Simulation summary

* GeSi in P6̄m2, ε_biax = -1% in the (101̄0) plane: GFN1-xTB (tight binding) energy relative to the unstrained cell 2.201 meV/atom, mean in-plane stress, positive in tension -1.531 GPa